When Sb2AsS2 (space group C2/m) is calculated with r2SCAN+rVV10+SOC, the calculated largest Eg near the Fermi energy is 0.325 eV and the calculated energy separation between the highest filled and lowest empty states is 0.325 eV.
When Li substituting for Au (12-fold site) in Au7Cu2 (space group P-62m) (1 in 21) is calculated with DFT (r2SCAN), the lattice constant a is 7.773 angstrom, the length of lattice vector c is 2.797 angstrom, the mean dopant-site bond length (CN = 12) is 2.814 angstrom and the ΔV_atom/V_atom is -0.964 %.
When the (110) facet of ScAu2Al (space group Fm-3m) (11.5 Å thick) is calculated with DFT-PBEsol, the D(E) averaged from about 0.2 eV below to about 0.2 eV above EF is 0.499 states/eV per atom.
We ran DFT (LDA) on a sheet of In2TeSe (space group P63mc) (1 layer) and found that its mh* (harmonic average over directions) is 0.232 m0.
When a thin film exposing the (001) face of Au3Ga2Al (~10 Å thick ({001} of the parent tetragonal lattice)) is calculated with r2SCAN-L (remark: doubtful), the D(E) averaged from about 0.2 eV below to about 0.2 eV above EF is 0.250 states/eV per atom.
We ran DFT (r2SCAN) on a neutral Ag-on-P antisite in NaAg2PS4 (space group I-42m) (32-atom cell) and found that its average outward displacement of the defect's nearest neighbors is 0.284 angstrom and its maximum host-atom displacement Δr_max is 0.703 angstrom.
When the (10-10) facet of BaRh2Sb (space group R-3m) (7.8 Å thick) is calculated with hybrid DFT (HSE06), the E_vac − EF is 3.12 eV.
We ran DFT (r2SCAN) on ZrPtPdIn (space group F-43m) and found that its D(E) averaged from about 0.4 eV below to about 0.4 eV above EF is 0.539 states/eV per atom.